First-principles data

Al(ads) on CoAl(110), mixed Al–Co termination (simulation cell of 0.91 nm² in the surface plane) was studied in rev-vdW-DF2, where its work function at a coverage of 8.8 per nm² equals 4.64 eV, its average net Bader charge on each adsorbate at 8.8 nm^-2 equals 0.58 e, its work function at a coverage of 11.0 per nm² equals 4.58 eV, its average net Bader charge on each adsorbate at 11.0 nm^-2 equals 0.43 e, its work function at a coverage of 13.2 per nm² equals 4.51 eV and its average net Bader charge on each adsorbate at 13.2 nm^-2 equals 0.33 e.